Computed values

formula  symmetry  method  remark  formation energy per atom [eV per atom]
cubic Cu₃Ir  #221  r²SCAN  -  0.11
orthorhombic IrRh₂W  #63  PBEsol  -  -0.33
tetragonal AlBCu₂Se₄  #82  HSE06  -  -0.51
tetragonal Ag₂HgI₄  #121  HSE06  -  -0.50
hexagonal GeTaTi  #189  r2SCAN+rVV10  doubtful: it includes the strain energy of another functional's geometry  -0.55
monoclinic Ag₂O₄Rb₂Th  #12  mBEEF  doubtful: it includes the strain energy of another functional's geometry  -1.91
tetragonal GaO₄Sr₂  #139  r²SCAN  -  -2.43
orthorhombic B₂CoFe₃  #42  MACE-MPA-0 (machine-learned potential)  -  -0.30
tetragonal ordered Zn₂PI₀.₅Br₀.₅  #82  PET-OMAD-S (machine-learned potential)  -  -0.42
orthorhombic Cu₃O₄Sr  #65  r2SCAN+D3(BJ)-ATM  -  -1.34
Nb2Ta2CN2  Imm2  r²SCAN  -  -0.96
MgGa2S3Se  P1  LDA  doubtful: it includes the strain energy of another functional's geometry  -0.93